First-principles data

Q: What does optB88-vdW//rev-vdW-DF2 give for H2O(ad) + O(ad) → 2 OH(ad) on (100)-oriented Ir (remark: the same calculation in rev-vdW-DF2 missed its lab check; a lower minimum lies just before the saddle; the top lies below the separated reactants or products)?
A: The transition-state energy relative to the separately adsorbed reactants is -0.15 eV.

Task: estimate the rev-vdW-DF2 result for the reaction Cu(acac)* + H* → Cu* + Hacac* on Al/Cu-terminated η2-CuAl(001) (axes b < c < a) (Hacac: acetylacetone (enol), acac: acetylacetonate) (remark: this method missed its lab check; the saddle is only one stage's, and another may be higher; DFT didn't follow the whole path).
Answer: transition-state energy relative to the separately adsorbed reactants 1.60 eV

Task: estimate the rev-vdW-DF2 result for the reaction Ru(Me-amd)2(CO)2* + O* → Ru(Me-amd)2(CO)* + CO2* on Ru(0001) (Me-amd: N,N'-dimethylacetamidinate) (remark: this method missed its lab check; the saddle is only one stage's, and another may be higher; a lower path, on which other bonds change too, may exist; the barrier may be far too high, as the path may not begin at the reactant's lowest pose; DFT didn't follow the whole path).
Answer: transition-state energy relative to the separately adsorbed reactants 2.24 eV